First-principles data

[HSE03] ordered ScGa₀.₅Al₁.₅ in R3̄m: volume = 17.9 Å^3/atom
[r²SCAN] NiNbGe2 in P4/nmm, spins alternating (100) planes (remark: doubtful: it includes the strain energy of another functional's geometry): relative energy E_rel (FM-initialized state taken as zero) = 31.19 meV per Ni atom